First-principles data

Calculations on Si (top layer: 40 nm, P 5×10²⁰ cm⁻³, substrate: B 1×10¹⁸ cm⁻³, anneal: 0.001 s at 1250 °C) with VASP (r²SCAN) with the Fermi model yield a drive-in of 7.80 nm, a sheet resistance of 120 Ω/sq, a slope at the junction of 0.812 nm/decade and an active dopant at the surface of 32.3 10¹⁹ cm⁻³.